- Th6AsP2S3 (C2/m): r2SCAN meta-GGA optical dielectric constant (real part, 633 nm) -5.8, ε_2 at 633 nm 4.7
- Sc₄Au₃Ga (R-3m): r2SCAN meta-GGA orbital-resolved DOS at E_F for Sc 3d (eV⁻¹ per Sc atom) 0.81, orbital-resolved DOS at E_F for Au 5d (eV⁻¹ per Au atom) 0.097, orbital-resolved DOS at E_F for Ga 4s (eV⁻¹ per Ga atom) 0.029, orbital-resolved DOS at E_F for Ga 4p (eV⁻¹ per Ga atom) 0.31
- Ba(OH)₂·H₂O (Pmc2₁): r²SCAN+rVV10 mean Bader atomic volume of barium 24.0 Å3, mean Bader atomic volume of oxygen 16.9 Å3, mean Bader atomic volume of hydrogen 2.1 Å3
- La₃Co (Pnma): r2SCAN meta-GGA 11 component of the elastic stiffness tensor in Voigt notation 53.3 GPa, 12 component of the elastic stiffness tensor in Voigt notation 14.7 GPa, 13 component of the elastic stiffness tensor in Voigt notation 23.0 GPa, 22 component of the elastic stiffness tensor in Voigt notation 42.9 GPa, 23 component of the elastic stiffness tensor in Voigt notation 28.4 GPa, 33 component of the elastic stiffness tensor in Voigt notation 52.1 GPa
- Ba₂Ag₂NpS₅ (C2/m): r²SCAN+rVV10 shifted to the HSE06 gap long-wavelength refractive index 2.45, electronic contribution to the dielectric constant 6.02, optical constant n at 589 nm 2.71, optical birefringence (λ → ∞) 0.089, Δn at 589 nm 0.166, direct absorption onset at α = 1 μm⁻¹ 2.24 eV
- Co₃Ni₂ (R-3m): r2SCAN meta-GGA (remark: metallic, and in good metals electrons carry most of the heat) Pugh's ratio B/G 2.10, speed of sound (longitudinal) 6.31 km/s, shear wave velocity 3.40 km/s, mean acoustic wave velocity 3.80 km/s, Debye temp. 514 K, minimum lattice thermal conductivity 1.5 W/(m K)
- Ba₂RuAgN (P4/mmm): r²SCAN+rVV10 11 component of the elastic stiffness tensor in Voigt notation 103 GPa, 12 component of the elastic stiffness tensor in Voigt notation 21.7 GPa, 13 component of the elastic stiffness tensor in Voigt notation 26.3 GPa, 33 component of the elastic stiffness tensor in Voigt notation 285 GPa, 44 component of the elastic stiffness tensor in Voigt notation 17.2 GPa, 66 component of the elastic stiffness tensor in Voigt notation 15.5 GPa
- Ba₆InGa (I4/mmm): r2SCAN meta-GGA E_form -0.3 eV per atom
- Ba₄AuBi₂As₂ (C2/m): r²SCAN+rVV10 calculated E_gap 0.0 eV
- Rb₄NpPu₃Te₈ (R-3m): HSE06 hybrid DFT calculated E_gap 1.8 eV
- RbIn₂TiBr₆ (P-1): HSE06 hybrid DFT maximum magnitude of the atomic-sphere moment μ(Ti) 0.86 Bohr magnetons
- LaZrGa₃ (Cmcm): r2SCAN meta-GGA E_form -0.7 eV per atom
- K₂WCl₄F₂ (C2/m): r²SCAN+U+rVV10 electron effective mass m_e* along the a direction 11 mₑ, electron effective mass m_e* along the b direction 26 mₑ
- Hf₆O (R-3): r2SCAN meta-GGA volume per atom 19 A^3/atom
- NaMnScF₆ (P4₂nm): r²SCAN+U shortest Sc–F bond length 2.02 Å, shortest Mn–F bond length 2.11 Å, shortest Na–F bond length 2.22 Å
- Ce₂Ir₇ (R-3m): r2SCAN meta-GGA plasma frequency 2.09 eV, Fermi-surface rms average of v_F 1.83 ×10⁵ m/s, λ × ρ_0 22.6 ×10⁻¹⁶ Ω m², minimum plasma frequency 2.01 eV, maximum Drude plasma frequency 2.13 eV, product of resistivity and electron mean free path along the most favourable axis 21.8 ×10⁻¹⁶ Ω m²
- ZrSnO4 (Cmmm), 119Sn Mössbauer spectrum: r2SCAN meta-GGA Sn Mössbauer shift δ (w.r.t. CaSnO₃ or SnO₂) 0.07 mm/s, nuclear quadrupole splitting of Sn -0.56 mm/s, EFG tensor eigenvalue V_zz for Sn 6.03 ×10²¹ V/m², (V_xx − V_yy)/V_zz at the Sn site 0.84
- Ba₂MnS₃ (Cmcm): r²SCAN+rVV10 mean Bader atomic volume of barium 27.8 Å3, mean Bader atomic volume of manganese 14.1 Å3, mean Bader atomic volume of sulfur 35.2 Å3
- AlHSe (Pnnm): r²SCAN+rVV10 shifted to the HSE06 gap long-wavelength refractive index 2.17, electronic contribution to the dielectric constant 4.72, optical constant n at 589 nm 2.25, optical birefringence (λ → ∞) 0.109, Δn at 589 nm 0.122, Abbe's number 21
- Rb₃K₂InBr₆ (C2/m): r²SCAN+rVV10 46 component of the elastic stiffness tensor in Voigt notation -3.5 GPa
- SrRhGe (P2₁3): r2SCAN meta-GGA Rh 4d electron count per atom (filled states) 8.6, centre of gravity of the occupied Rh 4d states with respect to the Fermi energy -2.28 eV, Ge 4s electron count per atom (filled states) 1.5, centre of gravity of the occupied Ge 4s states with respect to the Fermi energy -8.72 eV, Ge 4p electron count per atom (filled states) 3.1, centre of gravity of the occupied Ge 4p states with respect to the Fermi energy -2.69 eV
- hexagonal Sb₂Te: r²SCAN+rVV10 interband ε_2 at 3 eV 12, interband ε_2 at 5 eV 3.5
- MnInWO₆ (P4₂nm): r²SCAN+U shifted to the HSE06 gap calculated onset–gap separation (E_onset − E_gap) 0.06 eV, direct absorption onset at α = 10 μm⁻¹ 2.59 eV, absorption coefficient at 589 nm from direct transitions 0.00 per μm, photovoltaic efficiency limit of a 0.5 μm film from direct optical transitions 12.8 %
- C₄H₁₇N₈O₄PS₂ (P-1): r²SCAN+rVV10 hole effective mass along b 8.7 mₑ, m* of holes at 6° from the a-axis 24 mₑ
- Ti₄GaAl (C2/m): r2SCAN meta-GGA Ti 3d electron count per atom (filled states) 2.9, centre of gravity of the occupied Ti 3d states with respect to the Fermi energy -1.11 eV, Ga 4s electron count per atom (filled states) 1.2, centre of gravity of the occupied Ga 4s states with respect to the Fermi energy -6.78 eV, Ga 4p electron count per atom (filled states) 2.6, centre of gravity of the occupied Ga 4p states with respect to the Fermi energy -2.60 eV
- LaY2Cu6 (P6/mmm): r2SCAN meta-GGA La 5d electron count per atom (filled states) 2.5, centre of gravity of the occupied La 5d states with respect to the Fermi energy -2.42 eV, La 4f electron count per atom (filled states) 0.2, centre of gravity of the occupied La 4f states with respect to the Fermi energy -1.93 eV, Y 4d electron count per atom (filled states) 2.2, centre of gravity of the occupied Y 4d states with respect to the Fermi energy -2.30 eV
- SrPd4O8 (R-3m): r2SCAN meta-GGA EFG tensor eigenvalue V_zz for Sr -13.7 ×10²¹ V/m², (V_xx − V_yy)/V_zz at the Sr site 0.01, Sr quadrupolar coupling magnitude 101 MHz, frequency of the uppermost Sr NQR line 16.8 MHz
- Ca₃AgGa (Cmcm): r2SCAN meta-GGA Ag 4d electron count per atom (filled states) 9.9, centre of gravity of the occupied Ag 4d states with respect to the Fermi energy -4.87 eV, Ga 4s electron count per atom (filled states) 1.7, centre of gravity of the occupied Ga 4s states with respect to the Fermi energy -5.75 eV, Ga 4p electron count per atom (filled states) 3.4, centre of gravity of the occupied Ga 4p states with respect to the Fermi energy -1.18 eV
- C₁₇H₁₂ClNO₅ (P-1): r²SCAN+rVV10 VB1–VB2 splitting 0.21 eV
- C₆H₆BClO₂ (P2₁/c): r²SCAN+rVV10 shifted to the HSE06 gap n (λ = 589 nm, E at 31° to c) 1.56, index of refraction along b at a wavelength of 589 nm 1.82, n (λ = 589 nm, E at 40° to a) 1.92
- LiSr₂PuO₆ (P2₁/c): r2SCAN meta-GGA electron DOS effective mass 17 mₑ, effective conduction band density of states (300 K) 1.8e+21 cm⁻³, gap to the next-higher conduction band in the same spin channel 0.00 eV, hole eff. mass 4.9 mₑ, valence-band density-of-states effective mass 7.5 mₑ, N_V (300 K) 5.2e+20 cm⁻³
- La2Au4Zn5 (Fmmm): r2SCAN meta-GGA shear modulus μ 36.0 GPa, modulus of elasticity 96.1 GPa, Poisson's ratio ν 0.33, mass per unit volume 10.4 g cm⁻³, bulk modulus of elasticity 96.6 GPa, universal anisotropy index A^U 0.10